Computed values

Cu2NiV2O8 in C2/m by r²SCAN+U -> energy of formation -1.70 eV per atom
Co3Ni in Pm-3n by r2SCAN -> energy of formation 0.09 eV per atom
Hf2Mo2N in P3 by r2SCAN -> energy of formation -0.81 eV per atom
Nb2FeCo intermetallic in P2 by r2SCAN -> energy of formation -0.07 eV per atom
Ti2CuSn intermetallic in Cmmm by r2SCAN -> energy of formation -0.17 eV per atom
CrAgAl2 intermetallic in P4/nmm by r2SCAN -> energy of formation -0.09 eV per atom
YInW2N6 in P21/c, no spin by r2SCAN -> energy of formation -0.68 eV per atom
VAsO4 in P2_1/c by r²SCAN+U -> energy of formation -1.85 eV per atom